Q: What does PET-OMAD-S (machine-learned potential) give for the (110) surface plane of antifluorite dimagnesium carbide (15.3 Å film)?
A: The surface energy is 1.39 J m-2.

Task: estimate the optB88-vdW result for the (001) surface plane of Sr2SnS3 in C2/c (15.9 Å film) (remark: doubtful: it includes the strain energy of another functional's geometry).
Answer: surface energy 0.64 J m-2

Q: What does DFT-HSE06 give for the (001) surface plane of La2AsSe in I4_1/amd (12.1 Å film) (remark: doubtful: it includes the strain energy of another functional's geometry)?
A: The surface energy is 0.59 J m-2.

Q: What does DFT-HSE06 give for the (11-20) surface of SrZn3 in R-3m (8.6 Å film) (remark: doubtful: it includes the strain energy of another functional's geometry)?
A: The surface energy is 0.77 J m-2.

Q: What does WC give for the (100) surface of MnNi2Zn in I4/mmm (3.7 Å film) (remark: doubtful: it includes the strain energy of another functional's geometry)?
A: The surface energy is 2.43 J m-2.

Q: What does DFT-HSE06 give for the (11-20) surface plane of InBP2 in P3m1 (9.0 Å film) (remark: doubtful: it includes the strain energy of another functional's geometry)?
A: The surface energy is -0.16 J m-2.

Task: estimate the DFT-r2SCAN result for the (100) surface plane of MgZrN2 in Pnma (9.6 Å film).
Answer: surface energy 1.54 J m-2

Q: What does DFT-HSE06 give for the (110) surface of Ti2TaIr in P4/mmm (6.5 Å film) (remark: doubtful: it includes the strain energy of another functional's geometry)?
A: The surface energy is 2.43 J m-2.

Q: What does r2SCAN+rVV10 give for the (110) surface plane of SrAgO2 in C2/m (14.3 Å film)?
A: The surface energy is 1.63 J m-2.

Task: estimate the DFT-PBEsol result for the (010) surface plane of AcHO2 in P2_1/m (12.2 Å film).
Answer: surface energy 0.70 J m-2

Q: What does DFT-HSE06 give for the (110) surface plane of Ta5Mo4Ni in P4/mmm (4.5 Å film) (remark: doubtful: it includes the strain energy of another functional's geometry)?
A: The surface energy is 2.84 J m-2.

Task: estimate the r2SCAN+SOC result for the (100) surface of SrAuZn3 in I4mm (8.5 Å film).
Answer: surface energy 0.89 J m-2

Task: estimate the DFT-PBEsol result for the (010) surface plane of Mg2BN2Br in C2/c (9.9 Å film).
Answer: surface energy 0.85 J m-2

Task: estimate the DFT-r2SCAN result for the (311) surface plane of Rh3Ga in Pm-3m (11.4 Å film).
Answer: surface energy 2.00 J m-2

Task: estimate the DFT-HSE06 result for the (10-10) surface of ScZrIn in P63/mmc (8.6 Å film) (remark: doubtful: it includes the strain energy of another functional's geometry).
Answer: surface energy 1.43 J m-2

Q: What does DFT-HSE06 give for the (100) surface plane of MgPt5Ag2 in I4/mmm (7.9 Å film) (remark: doubtful: it includes the strain energy of another functional's geometry)?
A: The surface energy is 1.59 J m-2.

Task: estimate the MACE-MPA-0 (machine-learned potential) result for the (100) surface plane of Cu7GaSi2 in I4/mmm (4.0 Å film) (remark: doubtful: the cells may differ in a second way, such as a distortion that only some of them made, so their differences needn't come from the stated change).
Answer: surface energy 0.92 J m-2

Q: What does DFT-HSE06 give for the (11-20) surface of NiAs-type MgTe in P63/mmc (6.3 Å film)?
A: The surface energy is 0.49 J m-2.

Q: What does r2SCAN+rVV10 give for the (11-20) surface plane of CdZn2Se2Te in P3m1 (6.3 Å film)?
A: The surface energy is 0.47 J m-2.

Q: What does DFT-r2SCAN give for the (11-20) surface of CoNiAl6 in R3m (5.5 Å film)?
A: The surface energy is 1.23 J m-2.

Q: What does MEAM (force field) give for the (100) surface plane of Ag7Cu2 in P-1 (9.6 Å film) (remark: doubtful: a label or description may not fit the structure that was computed)?
A: The surface energy is 0.96 J m-2.

Q: What does DFT-r2SCAN give for the (110) surface plane of Ni2AgCu5 in Pmm2 (4.2 Å film)?
A: The surface energy is 1.55 J m-2.

Q: What does PET-OMAD-S (machine-learned potential) give for the (010) surface plane of HfZr2N in Immm (8.8 Å film)?
A: The surface energy is 1.58 J m-2.

Task: estimate the rev-vdW-DF2 result for the (111) surface plane of Pt3In8Ga in Pm-3m (3.7 Å film) (remark: doubtful: it includes the strain energy of another functional's geometry).
Answer: surface energy 0.76 J m-2